Calculated properties

compound & space group & system & method & remark & result \\
\hline
CaZnP & C2/m & - & HSE12s & without LO-TO splitting & highest optical phonon frequency at Γ 287 cm⁻¹ \\
TiSi3C4 & R3m & - & AM05 & - & CBM effective mass 0.86 m_e \\
In2Ga2SSe3 & Pm & -3% biaxial strain in the (001) plane, other dimensions held & rVV10 & without LO-TO splitting & highest optical phonon frequency at Γ 296 cm⁻¹ \\
Hf4RhZn & P4/mmm & +3% biaxial strain parallel to (001), zero out-of-plane strain & r²SCAN+SOC & - & calculated Eg 0.00 eV \\
ZnIn3AsSe4 & P1 & - & PBEsol & doubtful & static dielectric constant κ 12.6 \\
MnAs2 & Pnnm & - & r2SCAN & - & magnetization M 0.33 Bohr magnetons per atom \\
FeHfSb2 & P-3m1 & - & PBEsol & - & calculated Eg 0.00 eV \\
Tl3Ga3SeS2Te3 & P1 & at 2 GPa & r²SCAN+D3(BJ) & - & calculated direct gap Eg,dir 0.868 eV \\